DFT results

Crystal	System	Theory	Remark	Result
gaseous TiCl3(OH)⁻	doublet, anion of: trichloro(hydroxo)titanium	ωB97X-D3(BJ)	-	Hirshfeld charge of the titanium atom 0.31 e; lowest Hirshfeld partial charge on any Cl atom -0.36 e; maximum Hirshfeld atomic charge q_max(Cl) -0.33 e; Hirshfeld charge on the OH ligand -0.25 e; net Hirshfeld spin population at the Ti site 0.90; lowest Hirshfeld spin population on a single Cl atom 0.02
a single Ru adatom at an A step (with a square microfacet), with Ta in every third site of its edge, of Ru(0001)	-	transition-state theory on PBEsol	the same calculation in r2SCAN+rVV10 missed its lab check on barriers; the added element's arrangement is assumed	step-edge diffusion hop rate per path along the lower side of the step at 25 °C 8.2e-09 s⁻¹; step-edge diffusion hop rate per path along the lower side of the step at 100 °C 0.00013 s⁻¹; step-edge diffusion hop rate per path along the lower side of the step at 250 °C 7.8 s⁻¹; step-edge diffusion hop rate per path along the lower side of the step at 400 °C 3500 s⁻¹
pair of neutral Na and Pd atoms in vacuum	lowest electronic state found, relative to the separate atoms	scalar-relativistic PBE0	not checked against measurements	E_int at R = 1.1 Å 53.66 eV; E_int at R = 1.2 Å 33.86 eV; E_int at R = 1.3 Å 21.30 eV; E_int at R = 1.4 Å 13.43 eV; E_int at R = 1.5 Å 8.463 eV; E_int at R = 1.6 Å 5.288 eV
interstitial B at the coincidence interface of Si-terminated CoSi2(111) with N-terminated WC-type TaN(0001)	one solute atom per 0.86 nm², matched at 7:12 surface cells, rotated by 10.9°, TaN strained by -2.2% and -2.2%	PBEsol	the same calculation in r2SCAN missed its lab check; an idealized interface, with no sites tried inside the TaN; a lower structure may exist; the clean interface may be only metastable; the conductor would break within itself first; the fracture surfaces are metastable	change in ideal work of separation per segregant atom, Rice-Wang thermodynamic model, segregant on the CoSi2 fracture surface (negative if embrittling) 1.05 eV
β-Si3N4(0001) surface with 6.0 NH2 groups and 6.0 NH groups per nm²	etch step (*N)2GeF2 + HCl(g) → (*N)GeClF2 + *NH (HCl breaking the Ge-N back bond; once the site has reacted with 1 HF; Ge in place of the reacting Si atom; the site also has a dative bond to *NH2), 1.50 nm² cell	HSE06-D3(BJ)//r2SCAN+rVV10	-	calculated pre-reaction bandgap of the thin slab with surface states 4.49 eV; energy of the highest occupied state of the initial slab, referenced to vacuum -5.33 eV; LUMO level of the slab before the etch step (E_vac = 0) -0.84 eV
the reaction SiHN(C(CH3)(NCH3))(CH3)* → SiN(C(CH3)(NCH3))(CH3)* + H* on Si-terminated CoSi2(111)	-	rev-vdW-DF2	not checked against measurements	reaction energy for separately adsorbed reactants and products -0.38 eV
gas-phase reaction AlF3(PH3) → AlF3 + PH3	-	ωB97M-V//PBE0-D3(BJ)	this method missed its lab check	bond strength as the dissociation enthalpy at T = 298 K 79.0 kJ/mol; ΔG_rxn at 298 K and 1 bar 40 kJ/mol; ΔG_rxn at 500 K and 1 bar 12 kJ/mol; ΔG_rxn at 700 K and 1 bar -15 kJ/mol
interstitial H near the interface of nitrided SiO2 on 4H-SiC(11-20)	6.8 Å into the 4H-SiC from interface 2, bonded to 1 C at charge +1, bonded to 4 Si at charge -1, Fermi level at the VBM of 4H-SiC, against H2 molecules	HSE06	one site in one model; not checked against measurements	formation energy of the +1 charge state 0.62 eV; formation energy of the 0 charge state 3.00 eV; formation energy of the -1 charge state 4.23 eV
gaseous MoF5(SMe)	name: pentafluoro(methanethiolato)molybdenum	PBE0-D3(BJ)//ωB97X-D3(BJ)	not checked against measurements	first vertical ionization energy 10.46 eV; adiabatic ionization energy (AIE) 9.52 eV; vertical electron affinity 3.06 eV; AEA 3.82 eV; vertical detachment energy of the anion 4.16 eV
a single Ti adatom on bare TiC(100)	-	r2SCAN+rVV10	this method missed its lab check on barriers	adatom migration barrier for hopping in the most favourable direction 0.446 eV
AlN(0001) having three Al–NH2 and one Al–NH3 per four top-layer Al atoms, with 3.0 Al–NH2 per nm² then converted to Al–Cl	reaction NH2(surface) + 1/2 Cl2(g) → Cl(surface) + 1/2 N2(g) + H2(g), 1.00 nm² cell	RPBE//r2SCAN+rVV10	not checked against measurements; the polar slab has an unscreened field	ΔE_r averaged over coverage from 0 to this value -1.04 eV
gas-phase oxidative addition Rh(EtCp) + SiH4 → RhH(EtCp)(SiH3)	-	PBE0-D3(BJ)//ωB97X-D3(BJ)	the same calculation in ωB97M-V missed its lab check on transition metals' reaction enthalpies	ΔH_rxn at 298 K -208.3 kJ/mol